DFT results

Calculations on the ordered Ga0.2Al0.8As (100) surface (I-4m2, no. 119) (8.0 Å thick film) with DFT-LDA yield an E_vac − E_VBM of 5.5 eV.
Calculations on the MgAg2SiS4 (100) surface (I-42m, no. 121) (8.2 Å thick film) with HSE06 hybrid DFT yield an E_vac − E_VBM of 6.3 eV.
With vdW-DF3-opt1, we obtain for the Rb2PdF3Cl (110) surface (Amm2, no. 38) (7.1 Å thick film) an E_vac − E_VBM of 5.0 eV.
With MS-B86bl, we obtain for a 2D slab of ordered InSe0.5S0.5 (P6_3mc, no. 186) (2-layer slab) an E_vac − E_VBM of 5.8 eV.
With r2SCAN meta-GGA, we obtain for the In2Ga2N3As (11-20) surface (P3m1, no. 156) (3.5 Å thick film) an E_vac − E_VBM of 5.6 eV.
With rVV10, we obtain for a 2D slab of Pb2CdO2I2 (C2/m, no. 12) (2-layer slab) an E_vac − E_VBM of 5.8 eV.
Calculations on the SrNiH6 (11-20) surface (R-3m, no. 166) (4.7 Å thick film) with BEEF-vdW yield an E_vac − E_VBM of 6.1 eV.
With HSE06 hybrid DFT, we obtain for the AlBN2 (11-20) surface (R3m, no. 160) (5.7 Å thick film) an E_vac − E_VBM of 6.1 eV.
Calculations on the (010) surface of SnZnO2 (Pm) (11.9 Å film) with HSE03 yield an E_vac − E_VBM of 4.6 eV.
With optPBE-vdW, we obtain for the (010) surface of Ba2AlSiP (P21/m) (4.3 Å film) an E_vac − E_VBM of 2.3 eV.
With HSEsol, we obtain for Te incorporated on the Se sublattice (Te_Se) (site 1 of 2) in a sheet of ordered GeS0.25Se0.75 (16.7% Te-doped) an E_vac − E_VBM of 4.5 eV.
Calculations on the CuCdGaS3 (010) surface (Cm, no. 8) (7.7 Å thick film) with GGA-PBEsol yield an E_vac − E_VBM of 5.3 eV.
Calculations on the (010) surface of Cd2Hg3S3Se2 (Imm2) (4.2 Å film) with r²SCAN+D3(BJ)-ATM yield an E_vac − E_VBM of 5.7 eV.
Calculations on the Ca2HfO4 (100) surface (Pbam, no. 55) (5.7 Å thick film) with GGA-PBEsol yield an E_vac − E_VBM of 5.1 eV.
With HSE06 hybrid DFT, we obtain for a 2D slab of HfZr2S6 an E_vac − E_VBM of 7.1 eV.
With r2SCAN meta-GGA, we obtain for the Hg3STe2 (100) surface (I-4m2, no. 119) (6.7 Å thick film) an E_vac − E_VBM of 5.2 eV.
Calculations on the (001) surface of VAlF5 (Immm) (11.3 Å film) with r2SCAN meta-GGA yield an E_vac − E_VBM of 5.9 eV.
Calculations on the Sn3Ge2Si (100) surface (I-4m2, no. 119) (H-passivated thin film, t = 8.6 Å) with SCAN+rVV10 yield an E_vac − E_VBM of 4.6 eV.
Calculations on the TlHF2 (100) surface (I4/mcm, no. 140) (8.8 Å thick film) with HSE06 hybrid DFT yield an E_vac − E_VBM of 7.7 eV.
With HSE06 hybrid DFT, we obtain for the wurtzite-derived Mg2SbN3 (110) surface (Cmc2_1, no. 36) (10.2 Å thick film) an E_vac − E_VBM of 6.2 eV.
Calculations on the MgZn2O3 (010) surface (Cc, no. 9) (14.5 Å thick film) with GGA-PBEsol yield an E_vac − E_VBM of 5.6 eV.
With HSE06 hybrid DFT, we obtain for the (100) surface of Ga3Al2P5 (C2) (12.9 Å film) an E_vac − E_VBM of 5.2 eV.
With r2SCAN meta-GGA, we obtain for the (100) surface of SrAgVTe3 (P21/m) (7.6 Å film) an E_vac − E_VBM of 4.8 eV.
With r2SCAN meta-GGA, we obtain for the (100) surface of CaBe2N2 (I4/mcm) (5.5 Å film) an E_vac − E_VBM of 4.8 eV.